Simulation summary

zinc-blende GaAs (F-43m), Gd on Ga's site, neutral
functional: PBEsol (partly with r²SCAN force constants) + T-matrix and Boltzmann transport
remark: the same calculation in r2SCAN missed its lab check; from a small supercell, whose images affect the defect strongly
defect concentration nd that lowers κL by 10% at 300 K: 2.9e+18 cm^-3
defect concentration nd that lowers κL by 50% at 300 K: 7e+19 cm^-3

zinc blende gallium monophosphide (F-43m), Si_i, +2 charge state, excluding phonon scattering by free carriers
functional: PBEsol (partly with r²SCAN force constants) + T-matrix and Boltzmann transport
remark: the same calculation in r2SCAN missed its lab check on dopants that give free carriers; the defect's scattering is probably a little low; from a small supercell, whose images affect the defect strongly
defect concentration nd that lowers κL by 10% at 300 K: 6.7e+18 cm^-3
defect concentration nd that lowers κL by 50% at 300 K: 1e+20 cm^-3

4H-carborundum (P63mc), Co_Si, 4H structure, h site of the Si sublattice, defect charge +1, scattering by free carriers omitted, mean over directions
functional: HSE06 (partly with r²SCAN force constants) + T-matrix and Boltzmann transport
remark: the same calculation in r2SCAN missed its lab check on dopants that give free carriers; the defect's scattering is probably a little low; from a small supercell, whose images affect the defect strongly
defect concentration nd that lowers κL by 10% at 300 K: 6.6e+18 cm^-3
defect concentration nd that lowers κL by 50% at 300 K: 1.2e+20 cm^-3

α-Al2O3 (R-3c), interstitial Si, charge +4, no free-carrier scattering, averaged over directions
functional: r²SCAN + T-matrix and Boltzmann transport
remark: this method missed its lab check on dopants that give free carriers; the defect's scattering is probably a little low
defect concentration nd that lowers κL by 10% at 300 K: 2.2e+19 cm^-3
defect concentration nd that lowers κL by 50% at 300 K: 3.6e+20 cm^-3

zinc-blende InP (F-43m), Sb on In's site, neutral
functional: PBEsol (partly with r²SCAN force constants) + T-matrix and Boltzmann transport
remark: the same calculation in r2SCAN missed its lab check; from a small supercell, whose images affect the defect strongly; the force constants are rough
defect concentration nd that lowers κL by 10% at 300 K: 5.9e+17 cm^-3
defect concentration nd that lowers κL by 50% at 300 K: 1.9e+19 cm^-3

B3 aluminum monophosphide, B_Al, uncharged
functional: r²SCAN + T-matrix and Boltzmann transport
remark: this method missed its lab check
defect concentration nd that lowers κL by 10% at 300 K: 1.5e+19 cm^-3
defect concentration nd that lowers κL by 50% at 300 K: 2.7e+20 cm^-3

cubic BAs (F-43m), Hf on B's site, charge +1, Hf relaxed off the site, no free-carrier scattering
functional: HSE06 (partly with r²SCAN force constants) + T-matrix and Boltzmann transport
remark: the same calculation in r2SCAN missed its lab check on dopants that give free carriers; from a small supercell, whose images affect the defect strongly
defect concentration nd that lowers κL by 10% at 300 K: 2.5e+17 cm^-3
defect concentration nd that lowers κL by 50% at 300 K: 2.5e+18 cm^-3

wurtzite gallium mononitride, Li_Ga, -2 charge state, excluding phonon scattering by free carriers, isotropic average
functional: PBEsol (partly with r²SCAN force constants) + T-matrix and Boltzmann transport
remark: the same calculation in r2SCAN missed its lab check on dopants that give free carriers; the defect's scattering is probably a little low
defect concentration nd that lowers κL by 10% at 300 K: 9.2e+18 cm^-3
defect concentration nd that lowers κL by 50% at 300 K: 1.4e+20 cm^-3